Relaxed structures from a DFT study of Ta on Si's site at the Si core of the basal 90° Shockley partial in SiC (P63mc)

They can include metastable forms and reference structures, such as a clean host or a free molecule. Learned potentials proposed many of the starting structures, and made any amorphous part.

The defect in the dipole's cell (C448Si447Ta, net moment 1 μB), relaxed in r2SCAN:
896
Lattice="19.5527 -20.1928 -1.5565 17.7566 20.1928 1.5522 0 0 12.3107" pbc="T T T"
Si 8.973 -2.387 -0.185
C 8.888 -5.506 -0.063
Si 30.441 -2.093 -0.053
C 17.591 -17.961 -0.013
Si 19.38 -17.34 -0.009
C 19.461 -15.447 -0.01
Si 15.948 -14.788 -0.01
Si 21.248 -14.823 -0.012
C 15.973 -12.9 -0.011
C 21.285 -12.921 -0.014
Si 14.207 -12.274 -0.011
Si 19.513 -12.288 -0.012
Si 24.853 -12.309 -0.02
C 14.203 -10.401 -0.012
C 19.518 -10.397 -0.012
C 24.863 -10.397 -0.015
Si 12.427 -9.791 -0.013
Si 17.739 -9.766 -0.011
Si 23.078 -9.761 -0.013
Si 28.432 -9.755 -0.017
C 12.408 -7.917 -0.019
C 17.714 -7.874 -0.011
C 23.063 -7.855 -0.011
C 28.441 -7.822 -0.011
Si 8.881 -7.355 -0.035
Si 14.166 -7.283 -0.012
Si 19.481 -7.243 -0.01
Si 24.841 -7.212 -0.012
Si 30.237 -7.202 -0.022
C 14.124 -5.406 -0.009
C 19.424 -5.354 -0.009
C 24.795 -5.314 -0.009
C 30.268 -5.287 -0.03
Si 10.642 -4.888 -0.019
Si 5.411 -4.814 -0.022
Si 15.867 -4.749 -0.007
Si 21.186 -4.71 -0.011
Si 26.573 -4.651 -0.015
Si 32.094 -4.682 -0.02
C 10.651 -3.056 -0.009
C 5.494 -2.927 -0.019
C 15.766 -2.857 0.001
C 21.066 -2.815 -0.014
C 26.433 -2.775 -0.034
C 32.214 -2.778 -0.039
Si 13.983 -2.254 0.003
Si 3.795 -2.238 0.01
Si 19.251 -2.2 -0.006
Si 24.591 -2.137 -0.018
C 13.781 -0.366 0.027
C 19.047 -0.314 -0.003
C 36.024 -0.301 -0.007
C 4.061 -0.346 0.071
Si 5.936 0.244 0.122
Si 11.989 0.23 0.07
Si 27.198 0.49 0.399
Si 9.405 0.205 1.201
C 8.073 -3.029 1.362
Si 25.084 0.507 1.417
C 8.968 2.097 1.412
C 20.24 -17.979 1.533
C 22.124 -15.465 1.529
C 16.814 -15.428 1.528
Si 18.59 -14.806 1.528
Si 23.923 -14.85 1.521
C 13.327 -12.879 1.529
C 18.625 -12.911 1.527
C 23.955 -12.938 1.52
Si 16.858 -12.279 1.527
Si 22.178 -12.297 1.525
C 11.548 -10.411 1.527
C 16.858 -10.397 1.527
C 22.187 -10.398 1.527
C 27.539 -10.404 1.52
Si 9.771 -9.809 1.524
Si 15.082 -9.776 1.527
Si 20.404 -9.764 1.528
Si 25.76 -9.751 1.523
C 9.762 -7.945 1.511
C 15.058 -7.894 1.526
C 20.382 -7.865 1.529
C 25.759 -7.825 1.527
Si 11.526 -7.326 1.526
Si 16.818 -7.257 1.529
Si 22.156 -7.231 1.528
Si 27.546 -7.17 1.531
C 6.257 -5.458 1.515
C 11.505 -5.465 1.529
C 16.764 -5.372 1.532
C 22.101 -5.337 1.531
C 27.545 -5.217 1.539
Si 8.029 -4.878 1.457
Si 13.237 -4.787 1.529
Si 18.516 -4.727 1.531
Si 23.872 -4.685 1.531
Si 29.415 -4.642 1.525
C 2.896 -2.872 1.54
C 13.163 -2.896 1.541
C 18.401 -2.834 1.534
C 23.745 -2.79 1.531
C 29.63 -2.764 1.503
Si 6.375 -2.359 1.526
Si 11.393 -2.311 1.526
Si 16.601 -2.217 1.541
Si 21.915 -2.18 1.531
Si 33.142 -2.168 1.522
C 21.683 -0.296 1.531
C 33.379 -0.274 1.502
Si 19.886 0.327 1.54
Si 35.177 0.34 1.524
Si 29.985 0.441 1.541
C 14.38 2.179 1.55
C 19.722 2.219 1.542
Si 5.186 2.798 1.543
Si 10.752 2.759 1.514
Si 16.151 2.822 1.545
Si 21.467 2.862 1.541
Si 31.88 2.911 1.546
C 5.252 4.699 1.535
C 10.688 4.662 1.53
C 16.067 4.713 1.542
C 21.395 4.747 1.546
C 31.932 4.792 1.545
Si 7.059 5.31 1.507
Si 12.469 5.318 1.538
Si 17.837 5.355 1.543
C 7.078 7.232 1.525
C 12.444 7.229 1.539
C 17.798 7.25 1.543
C 23.119 7.278 1.548
C 28.426 7.32 1.544
Si 10.655 7.858 1.536
Si 16.013 7.871 1.542
Si 21.342 7.884 1.545
Si 26.651 7.912 1.55
C 10.657 9.777 1.539
C 16.007 9.766 1.542
C 21.329 9.763 1.542
C 26.643 9.773 1.539
Si 14.23 10.404 1.542
Si 19.559 10.395 1.543
Si 24.867 10.38 1.54
C 24.865 12.248 1.535
C 14.253 12.311 1.544
C 19.573 12.286 1.543
Si 16.043 12.931 1.544
Si 21.348 12.897 1.541
C 16.101 14.825 1.546
C 21.392 14.779 1.542
Si 17.898 15.45 1.547
Si 16.271 17.996 1.548
Ta 27.636 -2.136 1.602
C 11.154 -0.42 1.592
C 1.353 -0.316 1.55
C 16.386 -0.331 1.558
Si 3.159 0.303 1.567
Si 14.566 0.285 1.583
C 3.359 2.195 1.55
C 30.113 2.318 1.563
C 24.918 2.367 1.556
Si 26.671 2.976 1.607
C 26.668 4.836 1.577
Si 23.147 5.399 1.553
Si 28.427 5.455 1.551
C 18.016 17.346 1.553
C 6.748 -0.523 1.757
C 28.256 -0.146 1.784
C 8.279 -0.527 2.471
Si 8.808 -2.358 2.905
Si 8.881 -7.342 3.046
C 8.877 -5.481 3.02
Si 10.616 -4.832 3.049
C 24.384 -0.242 3.013
C 30.854 -0.233 3.031
Si 7.944 2.721 2.971
C 7.956 4.644 3.025
C 17.586 -17.961 3.068
Si 19.376 -17.339 3.07
C 19.458 -15.447 3.068
Si 15.955 -14.779 3.068
Si 21.245 -14.822 3.066
C 15.979 -12.895 3.068
C 21.283 -12.921 3.064
Si 14.209 -12.276 3.069
Si 19.512 -12.288 3.066
Si 24.855 -12.31 3.056
C 14.205 -10.404 3.067
C 19.517 -10.397 3.067
C 24.865 -10.397 3.062
Si 12.43 -9.796 3.065
Si 17.738 -9.767 3.067
Si 23.08 -9.759 3.065
Si 28.432 -9.754 3.061
C 12.414 -7.927 3.06
C 17.713 -7.875 3.068
C 23.067 -7.85 3.067
C 28.44 -7.819 3.069
Si 14.168 -7.284 3.063
Si 19.48 -7.244 3.068
Si 24.847 -7.204 3.068
Si 30.236 -7.2 3.072
C 14.127 -5.407 3.064
C 19.422 -5.355 3.071
C 24.806 -5.3 3.07
C 30.267 -5.284 3.081
Si 5.411 -4.819 3.064
Si 15.867 -4.747 3.071
Si 21.184 -4.712 3.07
Si 32.099 -4.69 3.073
Si 26.586 -4.627 3.1
C 5.5 -2.941 3.072
C 10.574 -2.937 3.056
C 15.763 -2.853 3.078
C 21.061 -2.819 3.072
C 32.223 -2.796 3.086
Si 3.79 -2.248 3.08
Si 13.974 -2.247 3.085
Si 19.249 -2.201 3.074
Si 24.602 -2.125 3.071
Si 30.466 -2.097 3.067
C 13.695 -0.365 3.14
C 3.978 -0.35 3.109
C 19.038 -0.316 3.073
C 36.014 -0.299 3.076
Si 5.77 0.241 3.145
Si 0.514 0.323 3.094
Si 17.241 0.311 3.086
Si 22.539 0.359 3.053
Si 32.592 0.371 3.058
C 6.072 2.132 3.067
C 11.661 2.121 3.086
C 17.067 2.205 3.082
C 22.351 2.245 3.083
C 32.727 2.264 3.08
Si 2.494 2.832 3.092
Si 13.452 2.784 3.089
Si 18.822 2.843 3.079
Si 24.072 2.921 3.102
Si 34.499 2.876 3.078
Si 29.291 3.008 3.099
C 13.377 4.683 3.08
C 18.74 4.73 3.081
C 24.031 4.794 3.101
C 29.305 4.857 3.087
Si 9.76 5.282 3.064
Si 15.157 5.336 3.082
Si 20.5 5.372 3.083
Si 25.784 5.439 3.109
Si 31.076 5.441 3.084
C 9.758 7.212 3.073
C 15.122 7.24 3.081
C 20.463 7.26 3.083
C 25.77 7.307 3.092
Si 7.979 7.866 3.068
Si 13.333 7.863 3.08
Si 18.683 7.877 3.082
Si 23.994 7.9 3.087
Si 29.31 7.918 3.084
C 13.332 9.77 3.081
C 18.673 9.764 3.081
C 23.983 9.767 3.08
Si 11.554 10.423 3.079
Si 16.899 10.4 3.081
Si 22.211 10.388 3.081
C 11.57 12.348 3.082
C 16.921 12.298 3.082
C 22.217 12.268 3.08
Si 18.702 12.918 3.083
Si 23.99 12.866 3.073
Si 13.369 12.955 3.081
C 18.758 14.807 3.085
C 13.417 14.857 3.081
Si 20.543 15.427 3.084
Si 15.23 15.47 3.084
C 15.347 17.368 3.086
Si 18.92 17.98 3.094
C 26.427 -2.722 3.192
Si 11.818 0.221 3.187
C 27.538 2.386 3.164
Si 27.914 0.587 3.486
Si 8.341 0.214 4.292
C 8.059 -3.008 4.495
Si 29.999 0.546 4.494
C 8.797 2.083 4.502
C 20.239 -17.977 4.608
C 22.123 -15.463 4.603
C 16.809 -15.433 4.607
Si 18.588 -14.809 4.608
Si 23.922 -14.848 4.596
C 13.323 -12.888 4.608
C 18.624 -12.913 4.606
C 23.954 -12.937 4.596
Si 16.857 -12.28 4.607
Si 22.178 -12.295 4.602
C 11.548 -10.411 4.604
C 16.857 -10.397 4.607
C 22.188 -10.395 4.604
C 27.538 -10.405 4.596
Si 9.772 -9.81 4.599
Si 15.082 -9.775 4.606
Si 20.405 -9.762 4.605
Si 25.758 -9.752 4.602
C 9.763 -7.947 4.584
C 15.057 -7.891 4.605
C 20.385 -7.863 4.607
C 25.757 -7.829 4.606
Si 11.525 -7.324 4.59
Si 16.817 -7.257 4.607
Si 22.16 -7.226 4.607
Si 27.541 -7.177 4.612
C 6.258 -5.464 4.597
C 11.504 -5.459 4.582
C 16.763 -5.372 4.609
C 22.108 -5.331 4.609
C 27.53 -5.245 4.626
Si 8.021 -4.869 4.556
Si 13.243 -4.798 4.603
Si 18.515 -4.727 4.61
Si 23.88 -4.671 4.61
Si 29.336 -4.598 4.599
C 2.898 -2.866 4.621
C 13.177 -2.918 4.613
C 18.399 -2.835 4.614
C 23.752 -2.772 4.62
C 29.335 -2.623 4.585
Si 11.412 -2.364 4.626
Si 6.379 -2.299 4.608
Si 16.602 -2.217 4.617
Si 21.916 -2.176 4.613
Si 33.152 -2.17 4.613
C 1.369 -0.316 4.641
C 16.399 -0.331 4.624
C 21.679 -0.294 4.585
C 33.382 -0.277 4.613
Si 14.591 0.288 4.64
Si 19.882 0.327 4.604
Si 35.176 0.34 4.62
Si 25.113 0.388 4.603
C 3.374 2.189 4.634
C 14.395 2.181 4.623
C 19.716 2.22 4.618
C 24.959 2.284 4.635
C 30.155 2.398 4.629
Si 10.683 2.686 4.598
Si 5.207 2.783 4.627
Si 16.159 2.825 4.621
Si 21.46 2.864 4.619
Si 31.905 2.943 4.621
C 10.655 4.622 4.609
C 5.259 4.689 4.615
C 16.071 4.715 4.619
C 21.392 4.749 4.622
C 31.947 4.814 4.621
Si 7.066 5.297 4.587
Si 12.452 5.298 4.615
Si 17.84 5.356 4.62
Si 23.141 5.412 4.628
Si 28.427 5.449 4.635
C 7.081 7.225 4.603
C 12.435 7.219 4.617
C 17.799 7.251 4.621
C 23.115 7.287 4.625
C 28.426 7.316 4.625
Si 10.653 7.859 4.613
Si 16.014 7.871 4.619
Si 21.34 7.888 4.622
Si 26.651 7.912 4.628
C 10.657 9.778 4.616
C 16.008 9.766 4.62
C 21.328 9.765 4.62
C 26.642 9.772 4.617
Si 14.231 10.407 4.619
Si 19.558 10.395 4.62
Si 24.868 10.382 4.618
C 14.253 12.314 4.62
C 19.572 12.285 4.621
C 24.866 12.252 4.612
Si 16.043 12.932 4.621
Si 21.347 12.896 4.619
C 16.101 14.826 4.623
C 21.391 14.777 4.621
Si 17.898 15.451 4.625
C 18.015 17.35 4.632
Si 16.267 17.997 4.63
Si 27.35 -2.056 4.694
C 6.596 -0.403 4.687
Si 3.187 0.298 4.667
Si 26.67 2.977 4.683
C 26.663 4.836 4.654
C 11.023 -0.534 4.836
C 26.892 -0.224 4.803
C 9.482 -0.554 5.513
Si 8.973 -2.387 5.97
C 17.588 -17.963 6.143
Si 19.378 -17.341 6.147
C 19.46 -15.448 6.145
Si 15.942 -14.794 6.145
Si 21.247 -14.823 6.144
C 15.971 -12.904 6.145
C 21.284 -12.921 6.142
Si 14.206 -12.275 6.145
Si 19.512 -12.288 6.144
Si 24.854 -12.309 6.134
C 14.203 -10.402 6.144
C 19.518 -10.397 6.144
C 24.864 -10.397 6.139
Si 12.427 -9.791 6.143
Si 17.739 -9.766 6.145
Si 23.081 -9.756 6.142
Si 28.433 -9.759 6.137
C 12.408 -7.918 6.137
C 17.714 -7.874 6.145
C 23.071 -7.845 6.145
C 28.442 -7.83 6.143
Si 8.881 -7.355 6.121
Si 14.166 -7.283 6.144
Si 19.482 -7.243 6.146
Si 24.853 -7.197 6.145
Si 30.235 -7.202 6.134
C 8.888 -5.506 6.092
C 14.123 -5.406 6.146
C 19.424 -5.353 6.148
C 24.82 -5.284 6.15
C 30.26 -5.283 6.127
Si 10.642 -4.888 6.136
Si 5.411 -4.814 6.134
Si 15.866 -4.749 6.149
Si 21.186 -4.708 6.148
Si 32.085 -4.686 6.139
C 10.651 -3.056 6.146
C 5.495 -2.927 6.136
C 32.171 -2.781 6.134
Si 30.38 -2.104 6.121
C 24.228 -0.261 6.107
C 30.663 -0.215 6.091
Si 22.483 0.349 6.131
Si 32.514 0.373 6.13
C 11.688 2.122 6.141
Si 7.955 2.724 6.09
C 7.96 4.647 6.124
Si 9.76 5.285 6.143
Si 7.979 7.866 6.144
Si 26.612 -4.616 6.186
C 15.765 -2.857 6.156
C 21.06 -2.814 6.151
Si 13.982 -2.254 6.158
Si 3.796 -2.239 6.165
Si 19.248 -2.199 6.153
Si 24.62 -2.117 6.17
C 13.78 -0.366 6.182
C 4.061 -0.345 6.226
C 19.046 -0.313 6.155
C 36.025 -0.302 6.152
Si 11.988 0.23 6.226
Si 0.51 0.324 6.168
Si 17.234 0.311 6.167
C 6.103 2.141 6.183
C 17.065 2.204 6.163
C 22.344 2.244 6.153
C 32.709 2.259 6.159
C 27.518 2.354 6.233
Si 2.491 2.835 6.167
Si 13.464 2.796 6.153
Si 18.822 2.84 6.16
Si 24.065 2.931 6.158
Si 29.273 2.949 6.18
Si 34.49 2.87 6.16
C 13.381 4.69 6.155
C 18.74 4.728 6.16
C 24.028 4.8 6.162
C 29.295 4.821 6.172
Si 15.16 5.34 6.156
Si 20.5 5.371 6.162
Si 25.782 5.442 6.185
Si 31.066 5.427 6.162
C 9.759 7.214 6.15
C 15.124 7.241 6.157
C 20.463 7.26 6.161
C 25.769 7.308 6.17
Si 13.334 7.862 6.155
Si 18.683 7.877 6.16
Si 23.993 7.9 6.164
Si 29.31 7.92 6.162
C 13.334 9.768 6.156
C 18.672 9.764 6.159
C 23.983 9.767 6.158
Si 11.556 10.418 6.156
Si 16.899 10.399 6.159
Si 22.211 10.388 6.159
C 11.575 12.336 6.159
C 16.92 12.298 6.16
C 22.217 12.268 6.157
Si 18.702 12.918 6.16
Si 23.991 12.863 6.153
Si 13.372 12.951 6.161
C 13.423 14.85 6.165
C 18.758 14.808 6.163
Si 20.543 15.429 6.162
Si 15.233 15.468 6.165
C 15.354 17.365 6.172
Si 18.922 17.98 6.174
C 26.555 -2.682 6.261
Si 5.937 0.244 6.277
Si 27.17 0.539 6.535
Si 9.405 0.205 7.356
C 8.073 -3.029 7.518
Si 8.029 -4.878 7.612
Si 25.077 0.531 7.564
C 8.968 2.097 7.568
C 20.24 -17.979 7.688
C 22.124 -15.465 7.684
C 16.81 -15.431 7.683
Si 23.923 -14.85 7.676
Si 18.588 -14.808 7.683
C 13.326 -12.882 7.684
C 18.624 -12.912 7.682
C 23.955 -12.938 7.675
Si 16.857 -12.281 7.682
Si 22.179 -12.295 7.68
C 11.548 -10.412 7.683
C 16.857 -10.398 7.682
C 22.189 -10.395 7.681
C 27.539 -10.407 7.675
Si 9.771 -9.81 7.68
Si 15.081 -9.777 7.683
Si 20.405 -9.763 7.683
Si 25.759 -9.754 7.678
C 9.762 -7.945 7.667
C 15.057 -7.894 7.681
C 20.385 -7.863 7.684
C 25.759 -7.831 7.682
Si 11.526 -7.326 7.681
Si 16.817 -7.257 7.684
Si 22.16 -7.227 7.684
Si 27.547 -7.188 7.686
C 6.257 -5.458 7.67
C 11.505 -5.465 7.684
C 16.762 -5.373 7.687
C 22.108 -5.332 7.686
C 27.554 -5.269 7.696
Si 13.237 -4.787 7.685
Si 18.514 -4.727 7.687
Si 23.881 -4.677 7.687
Si 29.384 -4.654 7.682
C 2.897 -2.872 7.696
C 13.163 -2.896 7.697
C 18.395 -2.834 7.69
C 23.758 -2.783 7.691
C 29.456 -2.757 7.682
Si 6.375 -2.359 7.681
Si 11.393 -2.311 7.681
Si 16.598 -2.217 7.697
Si 21.921 -2.177 7.689
Si 33.125 -2.171 7.68
C 11.154 -0.42 7.747
C 1.355 -0.316 7.706
C 16.384 -0.331 7.714
C 21.686 -0.294 7.688
C 33.374 -0.279 7.659
Si 3.16 0.303 7.722
Si 14.565 0.285 7.738
Si 19.887 0.327 7.697
Si 35.174 0.338 7.681
Si 29.935 0.396 7.685
C 3.36 2.195 7.706
C 14.38 2.179 7.705
C 19.722 2.22 7.698
C 30.089 2.29 7.717
C 24.912 2.383 7.71
Si 5.187 2.798 7.699
Si 10.752 2.759 7.67
Si 16.151 2.822 7.701
Si 21.467 2.863 7.697
Si 31.864 2.896 7.701
C 5.252 4.699 7.69
C 10.688 4.662 7.685
C 16.067 4.713 7.698
C 21.396 4.747 7.702
C 26.666 4.844 7.733
C 31.924 4.781 7.7
Si 7.059 5.31 7.662
Si 12.47 5.318 7.694
Si 17.837 5.355 7.698
Si 23.147 5.401 7.709
Si 28.427 5.457 7.707
C 7.079 7.232 7.68
C 12.444 7.229 7.694
C 17.798 7.25 7.698
C 23.118 7.28 7.704
C 28.426 7.321 7.7
Si 10.655 7.857 7.691
Si 16.013 7.87 7.697
Si 21.342 7.885 7.701
Si 26.65 7.913 7.706
C 10.658 9.775 7.694
C 16.007 9.765 7.698
C 21.329 9.763 7.698
C 26.643 9.774 7.695
Si 14.23 10.404 7.697
Si 19.559 10.395 7.698
Si 24.867 10.38 7.696
C 24.865 12.248 7.69
C 14.253 12.31 7.699
C 19.573 12.285 7.698
Si 16.043 12.93 7.7
Si 21.349 12.897 7.697
C 16.101 14.824 7.703
C 21.392 14.779 7.697
Si 17.898 15.45 7.704
C 18.016 17.346 7.711
Si 16.27 17.996 7.708
Si 27.659 -2.091 7.761
Si 26.665 2.989 7.764
C 6.748 -0.523 7.913
C 28.163 -0.239 7.895
C 8.279 -0.527 8.626
Si 8.808 -2.358 9.061
Si 7.944 2.721 9.126
C 17.585 -17.961 9.221
Si 19.375 -17.339 9.224
C 19.458 -15.447 9.222
Si 15.953 -14.78 9.223
Si 21.245 -14.822 9.22
C 15.978 -12.896 9.223
C 21.283 -12.921 9.218
Si 14.208 -12.277 9.224
Si 19.512 -12.288 9.221
Si 24.855 -12.311 9.212
C 14.205 -10.405 9.223
C 19.517 -10.397 9.221
C 24.865 -10.399 9.217
Si 12.43 -9.796 9.22
Si 17.738 -9.767 9.222
Si 23.082 -9.758 9.22
Si 28.433 -9.76 9.216
C 12.414 -7.928 9.215
C 17.713 -7.875 9.222
C 23.07 -7.847 9.222
C 28.443 -7.834 9.223
Si 8.881 -7.342 9.201
Si 14.168 -7.284 9.219
Si 19.481 -7.244 9.223
Si 24.853 -7.201 9.221
Si 30.235 -7.204 9.227
C 8.877 -5.481 9.175
C 14.126 -5.407 9.22
C 19.422 -5.355 9.225
C 24.823 -5.291 9.221
C 30.263 -5.286 9.235
Si 5.412 -4.819 9.22
Si 10.616 -4.832 9.205
Si 15.866 -4.747 9.226
Si 21.184 -4.711 9.223
Si 32.092 -4.694 9.225
Si 26.616 -4.624 9.222
C 5.5 -2.942 9.228
C 10.574 -2.937 9.211
C 15.761 -2.854 9.233
C 21.056 -2.819 9.221
C 32.191 -2.799 9.23
C 26.564 -2.693 9.212
Si 3.791 -2.248 9.235
Si 13.973 -2.248 9.241
Si 19.247 -2.201 9.227
Si 24.666 -2.125 9.197
Si 30.417 -2.109 9.221
C 19.038 -0.316 9.229
C 36.014 -0.301 9.23
C 24.407 -0.241 9.161
C 30.829 -0.246 9.175
Si 0.515 0.322 9.248
Si 17.241 0.311 9.241
Si 22.549 0.357 9.207
Si 32.574 0.363 9.209
C 6.073 2.132 9.222
C 11.661 2.121 9.241
C 17.068 2.205 9.237
C 22.354 2.244 9.239
C 32.717 2.258 9.233
Si 2.494 2.831 9.247
Si 13.451 2.784 9.245
Si 18.823 2.843 9.235
Si 34.492 2.872 9.233
C 7.956 4.644 9.18
C 13.377 4.683 9.235
C 18.74 4.73 9.237
C 29.302 4.851 9.241
Si 9.76 5.281 9.219
Si 15.157 5.336 9.237
Si 20.5 5.371 9.239
Si 31.072 5.437 9.239
C 9.759 7.21 9.229
C 15.122 7.24 9.236
C 20.463 7.26 9.239
C 25.77 7.307 9.249
Si 7.979 7.865 9.223
Si 13.333 7.862 9.236
Si 18.683 7.877 9.237
Si 23.994 7.9 9.243
Si 29.31 7.918 9.239
C 13.332 9.769 9.236
C 18.673 9.764 9.237
C 23.983 9.767 9.236
Si 11.554 10.422 9.234
Si 16.9 10.399 9.237
Si 22.211 10.388 9.236
C 11.569 12.347 9.236
C 16.921 12.297 9.238
C 22.217 12.268 9.235
Si 18.702 12.917 9.238
Si 23.99 12.866 9.229
Si 13.369 12.953 9.236
C 18.759 14.806 9.24
C 13.415 14.853 9.236
Si 20.544 15.426 9.239
Si 15.227 15.468 9.24
C 15.337 17.367 9.241
Si 18.922 17.979 9.249
C 13.694 -0.365 9.295
C 3.979 -0.35 9.265
Si 5.77 0.241 9.301
Si 11.818 0.221 9.342
C 27.531 2.373 9.31
Si 24.072 2.925 9.26
Si 29.281 2.999 9.252
C 24.031 4.797 9.259
Si 25.784 5.44 9.267
Si 27.884 0.561 9.606
Si 8.341 0.214 10.448
Si 29.982 0.545 10.634
C 9.763 -7.947 10.74
Si 11.525 -7.324 10.745
C 11.504 -5.459 10.737
Si 8.021 -4.869 10.711
C 8.059 -3.008 10.651
C 23.762 -2.776 10.734
Si 21.922 -2.178 10.75
C 21.686 -0.296 10.737
C 8.797 2.083 10.657
Si 7.066 5.296 10.742
C 20.239 -17.977 10.762
C 22.123 -15.463 10.758
C 16.811 -15.431 10.762
Si 18.589 -14.808 10.762
Si 23.922 -14.848 10.751
C 13.323 -12.888 10.763
C 18.625 -12.912 10.761
C 23.955 -12.937 10.751
Si 16.858 -12.279 10.762
Si 22.178 -12.296 10.756
C 11.548 -10.412 10.76
C 16.858 -10.397 10.762
C 22.188 -10.397 10.758
C 27.539 -10.407 10.753
Si 9.772 -9.811 10.755
Si 15.082 -9.775 10.76
Si 20.405 -9.763 10.76
Si 25.758 -9.755 10.756
C 15.057 -7.891 10.76
C 20.384 -7.863 10.761
C 25.756 -7.833 10.76
Si 16.817 -7.257 10.761
Si 22.159 -7.228 10.761
Si 27.543 -7.184 10.759
C 6.258 -5.464 10.752
C 16.763 -5.372 10.764
C 22.107 -5.332 10.76
C 27.532 -5.259 10.765
Si 13.243 -4.798 10.759
Si 18.515 -4.728 10.764
Si 23.88 -4.677 10.755
Si 29.338 -4.604 10.762
C 2.898 -2.866 10.775
C 13.177 -2.918 10.768
C 18.398 -2.835 10.767
C 29.341 -2.628 10.763
Si 11.412 -2.364 10.781
Si 6.379 -2.299 10.763
Si 16.602 -2.217 10.772
Si 33.157 -2.171 10.752
Si 27.347 -2.074 10.808
C 6.596 -0.403 10.842
C 1.369 -0.317 10.796
C 16.399 -0.331 10.779
C 33.378 -0.278 10.76
Si 3.187 0.298 10.822
Si 14.591 0.287 10.796
Si 19.885 0.327 10.758
Si 35.174 0.34 10.771
Si 25.122 0.382 10.76
C 3.374 2.189 10.789
C 14.395 2.181 10.778
C 19.718 2.219 10.773
C 24.96 2.279 10.791
C 30.148 2.394 10.78
Si 10.683 2.686 10.753
Si 5.207 2.783 10.782
Si 16.159 2.825 10.776
Si 21.462 2.862 10.775
Si 31.899 2.94 10.775
Si 26.674 2.964 10.84
C 10.655 4.622 10.765
C 5.259 4.689 10.77
C 16.071 4.715 10.775
C 21.393 4.747 10.778
C 26.665 4.827 10.809
C 31.945 4.811 10.776
Si 12.453 5.298 10.771
Si 17.84 5.356 10.776
Si 23.142 5.411 10.786
Si 28.427 5.445 10.79
C 7.081 7.224 10.758
C 12.436 7.217 10.772
C 17.799 7.251 10.776
C 23.115 7.286 10.782
C 28.426 7.314 10.78
Si 10.653 7.857 10.768
Si 16.014 7.871 10.775
Si 21.34 7.887 10.778
Si 26.651 7.911 10.784
C 10.658 9.774 10.771
C 16.008 9.766 10.775
C 21.328 9.764 10.775
C 26.643 9.771 10.773
Si 14.231 10.406 10.774
Si 19.558 10.395 10.776
Si 24.868 10.382 10.773
C 14.253 12.313 10.775
C 19.573 12.285 10.776
C 24.866 12.252 10.767
Si 16.043 12.931 10.776
Si 21.348 12.896 10.775
C 16.101 14.825 10.777
C 21.391 14.777 10.776
Si 17.898 15.451 10.779
C 18.016 17.349 10.784
Si 16.268 17.996 10.78
C 11.023 -0.534 10.991
C 26.897 -0.242 10.956
C 9.482 -0.554 11.668
C 30.671 -0.199 12.24
Si 7.955 2.724 12.245
C 24.235 -0.271 12.261
Si 0.51 0.324 12.322
Si 17.235 0.311 12.321
Si 22.487 0.345 12.287
Si 32.519 0.38 12.279
C 6.103 2.141 12.338
C 11.688 2.122 12.297
C 17.065 2.204 12.318
C 22.346 2.241 12.31
C 32.713 2.264 12.311
Si 2.491 2.835 12.322
Si 13.464 2.796 12.308
Si 18.822 2.84 12.315
Si 24.07 2.924 12.316
Si 29.273 2.945 12.336
Si 34.494 2.872 12.313
C 7.96 4.647 12.28
C 13.381 4.69 12.31
C 18.74 4.728 12.315
C 24.03 4.794 12.318
C 29.295 4.819 12.327
Si 9.76 5.285 12.299
Si 15.16 5.339 12.312
Si 20.5 5.37 12.317
Si 25.785 5.435 12.34
Si 31.066 5.426 12.317
C 9.76 7.213 12.306
C 15.124 7.241 12.313
C 20.463 7.26 12.317
C 25.77 7.304 12.325
Si 7.979 7.865 12.301
Si 13.335 7.861 12.31
Si 18.683 7.877 12.315
Si 23.994 7.899 12.32
Si 29.31 7.918 12.317
C 13.334 9.767 12.311
C 18.673 9.764 12.315
C 23.984 9.766 12.313
Si 11.556 10.417 12.311
Si 16.899 10.399 12.314
Si 22.212 10.387 12.314
C 11.576 12.334 12.314
C 16.92 12.298 12.315
C 22.218 12.267 12.313
Si 18.702 12.918 12.315
Si 23.991 12.863 12.308
Si 13.372 12.95 12.315
C 13.425 14.849 12.316
C 18.758 14.808 12.317
Si 20.543 15.429 12.317
Si 15.234 15.467 12.316
C 15.357 17.365 12.316
Si 18.922 17.98 12.328
C 27.519 2.335 12.388
